Calculated properties

1. monoclinic BaPd2S4 [P21/m, #11], substitutional bismuth impurity at the sulfur site (next to 1 S), 1 in every 16 substituted: vdW-DF2 net spin magnetization integrated over the cell 1 Bohr magnetons, highest spin magnetic moment among all atomic sites 0.505 Bohr magnetons
2. Ba2AgAuAs2 [P-6m2]: PET-OMat-S (machine-learned potential) E_f -0.86 eV atom⁻¹